Calculated properties

| Compound | Symmetry | Method | Calculated bandgap [eV] |
|---|---|---|---|
| WNi₂Si₂ | I4/mmm, No. 139 | HSE | 0.00 |